DFT results

When gaseous PtI3⁺ (triplet, rearranged, cation of: platinum triiodide) is calculated with r²SCAN-D4//ωB97X-D3(BJ) (remark: the singlet is spin-contaminated, so the true gap is probably about twice this; a ground state's spin is unsure), the electronic energy of the singlet relative to the triplet is 0.04 eV.